Computed values

## Ba₃MgRe₂N₆ (space group No. 164)
r2SCAN results
magnitude of e²qQ/h at the Re site: 2170 MHz
highest Re NQR frequency: 651 MHz
N-site V_zz: 5.52 ×10²¹ V/m²
asymmetry parameter of the electric field gradient at N: 0.40
magnitude of e²qQ/h at the N site: 2.73 MHz
highest N NQR frequency: 2.32 MHz

## SrPd₄Te₂ (space group No. 136)
r2SCAN results
product of resistivity and electron mean free path along the least favourable axis: 58.6 ×10⁻¹⁶ Ω m²

## Pd4CuAu3 (space group I4/mmm)
r2SCAN results
unscreened Drude plasma energy: 6.05 eV
minimum principal-axis bare plasma energy ħω_p,min: 5.83 eV
−Re(ε)/Im(ε) at a wavelength of 633 nm: 0.52
solar absorptance of an opaque sample: 33 %
visible light transmission (VLT) through a 10 nm film: 29 %
width of the photon-energy range with hyperbolic dispersion: 0.00 eV

## KHC₅O₄S₂ (space group No. 14)
r²SCAN+rVV10 results
K-site V_zz: 1.98 ×10²¹ V/m²
asymmetry parameter of the electric field gradient at K: 0.06
magnitude of e²qQ/h at the K site: 2.89 MHz
highest K NQR frequency: 1.45 MHz
H-site V_zz: 0.91 ×10²¹ V/m²
asymmetry parameter of the electric field gradient at H: 0.47